First-principles data

With r²SCAN+rVV10 with HSE06 band edges, we obtain for a NbSe₂ contact to PbI₂ monolayer (remark: this method failed a lab check: a barrier's change between two contacts, against spectra) a ΦBp of 1.10 eV.
Calculations on the P6₃/mmc WB₂(0001)/Fm3̄m NdTe(100) interface with r²SCAN+rVV10 yield a work of interfacial separation of 2.25 J m⁻², a shortest interatomic distance across the interface of 2.61 angstrom and a contact potential difference Φ(WB₂) − Φ(NdTe) of 3.31 eV.